r2SCAN predicts that a (101) slab of LiZn₂GaS₄ (I-42m, tetragonal) has a surface energy σ of 0.63 J m⁻².